Within DFT (r2SCAN), a silicon atom occupying a gallium lattice site (Si_Ga) in GaNb6Ti (Amm2, No. 38) (1 in 4) is found to have an a-axis lattice constant of 3.387 Å, a cell length b of 9.060 Å, a lattice parameter c of 9.117 Å, an average nearest-neighbor distance at the 14-coordinate dopant site of 3.004 Å and a volume change per atom of -0.351 %.